DFT results

We ran DFT-r2SCAN on Y12Ni5Si2 (space group Imm2) and found that its net magnetization is 0.0 μB per atom.
We ran r2SCAN+rVV10 on thallium bismuth ditelluride (space group P6_3/mmc) and found that its shear modulus μ is 17 GPa and its Young's modulus is 45 GPa.
When MnAl2Cl8 (space group C2/m) is calculated with r2SCAN+U, the enthalpy of formation is -1.7 eV atom⁻¹.
When RbCd2P3 (space group Imm2) is calculated with DFT-HSE06, the calculated energy band gap is 0.0 eV.
When Ir3Te8 (space group R-3) is calculated with DFT-r2SCAN, the calculated density is 9.66 g/cm3, the E_coh is 3.88 eV atom⁻¹ and the DOS at E_F is 0.30 per eV per atom.
We ran DFT-r2SCAN on InGa3Te6 (space group Cm) and found that its calculated density is 4.72 g/cm3, its energy above the convex hull of competing phases is 17 meV atom⁻¹ and its E_coh is 2.85 eV atom⁻¹.
When Ba2ZnAs2 (space group Ibam) (temperature: 300, doping: 20) is calculated with r2SCAN's bands with HSE06's correction to the gap (without spin-orbit coupling), the calculated band gap of the band structure used (negative for band overlap) is 1.18 eV.
We ran r2SCANh on Mg2ZrTiO6 (space group R3) and found that its enthalpy of formation is -3.3 eV atom⁻¹.
When Sc5NiTl2Pb (space group Cmcm) is calculated with DFT-r2SCAN, the calculated density is 7.50 g/cm3, the energy above the convex hull of competing phases is 5 meV atom⁻¹, the E_coh is 3.99 eV atom⁻¹ and the DOS at E_F is 0.62 per eV per atom.
When PdHfF6 (space group R-3) is calculated with DFT-r2SCAN, the calculated energy band gap is 2.6 eV.
We ran rev-vdW-DF2 on In2ZrBr6 (space group Fm-3m) (remark: the crystal is unstable) and found that its energy required to release solid Br is 1.49 eV per Br atom.
When TiBeSi (space group P6_3/mmc) is calculated with DFT-r2SCAN, the shear modulus μ is 110 GPa and the Young's modulus is 263 GPa.
When CrAlSi (space group P4/mmm) is calculated with DFT-r2SCAN, the bulk modulus is 161 GPa.
When YFeC (space group P4_2/mmc) is calculated with DFT-r2SCAN, the largest site-resolved magnetic moment is 2.01 μB, the magnetic polarization J is 0.00 T, the unsigned degree of spin polarisation at E_F is 0.0 % and the energy of the lowest non-ferromagnetic order relative to the ferromagnetic state is -191.8 meV per magnetic atom.
We ran r2SCAN+rVV10 on CsKAg2Te2 (space group P-3m1) and found that its calculated density is 5.30 g/cm3, its energy above the convex hull of competing phases is -1 meV atom⁻¹ and its E_coh is 2.93 eV atom⁻¹.
When KCrBr2F2 (space group P2/c) is calculated with r2SCAN+U (remark: the magnetic order is undecided), the largest site-resolved magnetic moment is 2.47 μB, the magnetic polarization J is 0.24 T and the energy of the lowest non-ferromagnetic order relative to the ferromagnetic state is 0.0 meV per magnetic atom.